DFT results

## Ti2N2O (space group Cc), -3.6% biaxial strain in the (001) plane
DFT (PBEsol) results
theoretical bandgap: 1.53 eV

## GaAlN2 (space group P3m1), P3m1 order with 33% unlike pairs
DFT (PBEsol) results
theoretical bandgap: 2.74 eV

## Rb2PtC2 (space group P-3m1)
GW (G0W0@PBE) results
theoretical bandgap: 1.56 eV

## MoS2, sheet, -1.6% biaxial strain in its plane
GFN1-xTB (tight binding) results
theoretical bandgap: 1.53 eV

## trigonal Si2SnGe (space group #157), -3% biaxial strain in the (0001) plane, other dimensions held
DFT (PBEsol) results
theoretical bandgap: 0.00 eV

## orthorhombic Zn3Al2Ge3N8 (space group #35), +2.25% biaxial strain in the (001) plane
DFT (PBEsol) results
theoretical bandgap: 0.00 eV

## trigonal SnGeTi2O8 (space group #143), at 3 GPa
PBEsol+U results
theoretical bandgap: 3.64 eV

## Ti3C2 MXene (space group P63/mmc)
DFT (PBE) results
theoretical bandgap: 0.00 eV

## tetragonal NbZrO4 (space group #123), +2.4% uniaxial strain along [110]
TPSS results
theoretical bandgap: 0.00 eV

## GeSi3O8 (space group P2/m), +1% biaxial strain in the (010) plane
HSE03 results
theoretical bandgap: 5.50 eV

## orthorhombic WMo3S8 (space group #44), +3% biaxial strain in the (010) plane
GFN1-xTB (tight binding) results
theoretical bandgap: 0.94 eV

## cubic AlGe2TaO6 (space group #225)
DFT (PBEsol) results
theoretical bandgap: 2.01 eV